First-principles data

Si-N bond-breaking reaction in wet etching of silicon nitride (modeled as a Si(NHSiH3)F2-NHSiH3 cluster) by aqueous HF2⁻ with NH4⁺, 3 further explicit waters, etchant at 1 mol/L, its parts already together, associative path by r2SCAN-D4/SMD//B3LYP-D4 (remark: this method missed its lab check; ωB97M-V's Si-N barriers are far below those from measured etch rates) -> overall free-energy barrier ΔG‡ (25 °C, largest climb from the reactants or any earlier minimum) 31.7 kJ/mol, log10 of the pseudo-first-order Eyring rate constant per bond in s⁻¹ at 25 °C and 1 mol/L preassociated etchant 7.2
the aqueous cleavage of the Ge-H bond of GeH3-H by HF with H3O⁺, 3 further explicit waters, etchant at 1 mol/L, its parts already together, direct path with no adduct by r2SCAN-D4/SMD//B3LYP-D4 (remark: this method missed its lab check; ωB97M-V's barriers for Ge and SiGe are far above those from measured etch rates) -> overall free-energy barrier ΔG‡ (25 °C, largest climb from the reactants or any earlier minimum) 119.9 kJ/mol, log10 of the pseudo-first-order Eyring rate constant per bond in s⁻¹ at 25 °C and 1 mol/L preassociated etchant -8.2
OH⁻-induced splitting of the Si–N bond of the water-solvated silicon nitride cluster Si(OH)3-NHSiH3, 2 further explicit waters, etchant at 1 mol/L, associative path by ωB97M-V/SMD//B3LYP-D4 (remark: this method missed its lab check; ωB97M-V's Si-N barriers are far below those from measured etch rates) -> overall free-energy barrier ΔG‡ (25 °C, largest climb from the reactants or any earlier minimum) 53.4 kJ/mol, decadic logarithm of the Eyring–Polanyi rate per bond in s⁻¹ at 25 °C with etchant at 1 mol dm⁻³ 3.4, log_10 of the per-bond second-order Eyring rate constant (M⁻¹ s⁻¹) at 25 °C in the dilute limit 6.8
the aqueous oxidation of the Ge-Si bond of Ge(SiH3)F2-SiH3 (a cluster model of SiGe) by HO2⁻, 3 further explicit waters, etchant at 1 mol/L, an alternative to the lowest path found, multistep oxidation by LC-ωPBE-D3(BJ)/SMD//B3LYP-D4 (remark: this method missed its lab check; rough, as a constrained structure stands in for a saddle; ωB97M-V's barriers for Ge and SiGe are far above those from measured etch rates) -> overall free-energy barrier ΔG‡ (25 °C, largest climb from the reactants or any earlier minimum) 78.9 kJ/mol